{"formula": "vacant O site in amorphous InGaZnO4 (3 K/ps quench)", "case": "independent structural model 5 with 168 atoms", "xc": "HISS + transition-state theory with r²SCAN prefactors", "remark": "a learned potential made the glass; not checked against measurements", "log10 of the defect diffusion coefficient in cm²/s at 100 °C, with the Fermi level at the CBM and trapping at charge 0": -23.3, "log10 of the defect diffusion coefficient in cm²/s at 200 °C, with the Fermi level at the CBM and trapping at charge 0": -18.9, "log10 of the defect diffusion coefficient in cm²/s at 300 °C, with the Fermi level at the CBM and trapping at charge 0": -16.0, "log10 of the defect diffusion coefficient in cm²/s at 400 °C, with the Fermi level at the CBM and trapping at charge 0": -13.9}